GaTe on MoSe2; r2SCAN+rVV10 with HSE06 band edges; Ec(top layer) - Ec(bottom layer): 0.257 eV
Y2Ti2O7 (110) [Fd-3m]/Ca2Nb2O7 (110) [Fd-3m] stack; r2SCAN+rVV10 with HSE06 band edges; Ev(film) - Ev(substrate): -1.44 eV; Ec(film) - Ec(substrate): 0.130 eV
Bi2MoO6 (120) [Pca21]/SiO2 (10-10) [P3221] stack; r2SCAN+rVV10 with HSE06 band edges; Ev(film) - Ev(substrate): 1.03 eV; Ec(film) - Ec(substrate): -3.79 eV
Pnnm FeP2(001) on Fm-3m ZrO2(110), fit 2; r2SCAN+rVV10 with HSE06 band edges; Ev(film) - Ev(substrate): 2.52 eV; Ec(film) - Ec(substrate): -0.861 eV